{"compound": "Ti in place of Hf in a stack of (010) monoclinic HfO2 between (001) TiN electrodes", "system": "10.6 Å from the electrode's outer plane at interface 1, in the monoclinic HfO2, at a site bonded to 7 O, 9.4×10¹³ per cm²", "method": "LAK", "remark": "one site in one model", "stable charge state for EF at the electrode Fermi level [e]": -1, "number of electrons donated to the metal gate by the defect, Bader partitioning": -0.45, "net atomic charge of Ti from Bader analysis [e]": 2.09}
{"compound": "substitutional Al at the Si site in an amorphous SiO2 stack between Mo(110) electrodes with 1.8 extra O/nm²", "system": "9.2 Å from the electrode's outer plane at interface 1, in the amorphous SiO2, at a site bonded to 4 O, 8.9×10¹³ per cm²", "method": "r2SCAN", "remark": "one site in one model", "stable charge state for EF at the electrode Fermi level [e]": -1, "number of electrons donated to the metal gate by the defect, Bader partitioning": -0.38, "net atomic charge of Al from Bader analysis [e]": 2.60, "minimum bond length at the Al atom (Al–O bond) [Å]": 1.71}